| compound | case | functional | remark | ΔEB(In 1s, initial state) with respect to the pristine-film In average [eV] | In 1s binding energy shift in the initial-state approximation, relative to the same atom without the defect [eV] |
|---|---|---|---|---|---|
| amorphous mixed oxide of indium, gallium and zinc in the atomic proportions 10:1:1 | In atom (bonded to 6 O; 2.60 Å from the defect) at interstitial H (charge -1; as a hydroxyl; nearest metals Zn at 2.5 Å, In at 2.6 Å, In at 2.7 Å, In at 3.4 Å and In at 3.6 Å) | r2SCAN | not checked against measurements; a learned potential made the glass; it may ionize in a larger cell; metals trap two of the electrons, and in HSE06 such forms are almost never as stable as charge +1; includes a lasting rearrangement of the glass; without the cell's charged background, about 0.2 eV higher per unit of positive charge; with the core hole its sign may differ | -0.34 | -0.07 |
| amorphous InGaZnO₄ (a-InGaZnO₄) | In atom (bonded to 5 O; 3.99 Å from the defect) at interstitial H (charge +1; as a hydroxyl; nearest metals Zn at 2.2 Å, Zn at 2.4 Å, Zn at 2.7 Å, In at 2.7 Å and In at 2.9 Å) | r2SCAN | not checked against measurements; a learned potential made the glass; without the cell's charged background, about 0.2 eV higher per unit of positive charge; with the core hole its sign may differ | -0.20 | 0.09 |
| amorphous In₂O₃ (a-In₂O₃) | In atom (bonded to 5 O; 3.16 Å from the defect) at an O vacancy holding two H (charge 0; as two H on metals; the missing O was bonded to 4 In; nearest metals In at 2.1 Å, In at 2.4 Å, In at 2.7 Å, In at 2.8 Å and In at 3.5 Å) | r2SCAN | not checked against measurements; a learned potential made the glass; includes a lasting rearrangement of the glass; with the core hole its sign may differ | 0.19 | 0.17 |
| amorphous mixed oxide of indium, gallium and zinc in the atomic proportions 3:1:2 | In atom (bonded to 5 O; to 6 O without the defect; 2.60 Å from the defect) at an O vacancy (charge 0; the missing O was bonded to 2 In, 1 Ga and 1 Zn; nearest metals Ga at 1.5 Å, In at 1.9 Å, Zn at 2.0 Å, In at 2.6 Å and Ga at 3.0 Å) | r2SCAN | not checked against measurements; a learned potential made the glass; with the core hole its sign may differ | 0.14 | 0.08 |
| amorphous InZnO_x (In/Zn = 1/3) | In atom (bonded to 5 O; to 6 O without the defect; 2.46 Å from the defect) at an O vacancy holding one H (charge -1; as H on metal; the missing O was bonded to 1 In and 3 Zn; nearest metals Zn at 2.0 Å, Zn at 2.1 Å, Zn at 2.4 Å, In at 2.5 Å and Zn at 3.1 Å) | r2SCAN | not checked against measurements; a learned potential made the glass; it may ionize in a larger cell; metals trap two of the electrons, and in HSE06 such forms are almost never as stable as charge +1; includes a lasting rearrangement of the glass; without the cell's charged background, about 0.2 eV higher per unit of positive charge; with the core hole its sign may differ | 0.74 | 0.41 |
| amorphous mixed oxide of indium, gallium and zinc in the atomic proportions 3:1:1 | In atom (bonded to 6 O; 3.83 Å from the defect) at interstitial H (charge -1; as a hydroxyl; nearest metals In at 2.7 Å, In at 2.7 Å, In at 2.9 Å, In at 3.0 Å and Ga at 3.0 Å) | r2SCAN | not checked against measurements; a learned potential made the glass; metals trap two of the electrons, and in HSE06 such forms are almost never as stable as charge +1; without the cell's charged background, about 0.2 eV higher per unit of positive charge; with the core hole its sign may differ | 0.02 | 0.07 |
| amorphous mixed oxide of indium, gallium and zinc in the atomic proportions 2:1:1 | In atom (bonded to 6 O; 2.63 Å from the defect) at interstitial H (charge -1; as a hydroxyl; nearest metals In at 2.6 Å, Zn at 2.6 Å, In at 2.6 Å, In at 2.6 Å and Zn at 2.7 Å) | r2SCAN | not checked against measurements; a learned potential made the glass; it may ionize in a larger cell; metals trap two of the electrons, and in HSE06 such forms are almost never as stable as charge +1; without the cell's charged background, about 0.2 eV higher per unit of positive charge; with the core hole its sign may differ | -0.20 | 0.16 |
| amorphous InZnO_x (In/Zn = 1/1) | In atom (bonded to 6 O; 3.81 Å from the defect) at interstitial H (charge -1; as H on metal; nearest metals Zn at 1.7 Å, Zn at 1.8 Å, In at 2.8 Å, Zn at 2.9 Å and Zn at 3.1 Å) | r2SCAN | not checked against measurements; a learned potential made the glass; usually not the lowest form at this charge; without the cell's charged background, about 0.2 eV higher per unit of positive charge; with the core hole its sign may differ | -0.37 | -0.05 |